Simulation summary

Compound; Space group; Case; Method; Remark; Result
baddeleyite-type hafnium(IV) oxide; -; complex of Ba substituting for Hf and a F interstitial (Ba(Hf)–Fᵢ), charge 0, spin 1/2, about C1 symmetry, nucleus: Hf with 7 O at 2.05 to 2.19 Å, 2.08 Å from the atom with the most spin; DD-PBE0 on HSE06 geometries; a lower, rearranged state exists; net spin on the atom (in its Voronoi cell) -0.018 electrons
4H-carborundum; P6₃mc, #186; complex of Al substituting for Si and a F interstitial (Al(Si)–Fᵢ), 4H polytype, charge -1, spin 1/2, on the hexagonal site of Si, about C1 symmetry, nucleus: C with 4 Si at 1.87 to 1.89 Å, 2.81 Å from the atom with the most spin; r²SCAN on HSE06 geometries; this charge is never the stable one; net spin on the atom (in its Voronoi cell) 0.059 electrons
diamond cubic elemental silicon; Fd3̄m, #227; complex of substitutional Se and substitutional Se (Se(Si)–Se(Si)), charge +1, spin 1/2, about D3d symmetry, nucleus: Se with 3 Si at 2.40 Å, part of the defect, 2.4 Å from the atom with the most spin, mean of 2 alike; hybrid DFT (HSE06); "probably depends on the cell's size; sensitive to the k-mesh"; "net spin on the atom (in its Voronoi cell) 0.017 electrons; net s spin on the atom (in its PAW sphere) 0.018 electrons; net p spin on the atom (in its PAW sphere) -0.009 electrons; net d spin on the atom (in its PAW sphere) 0.002 electrons"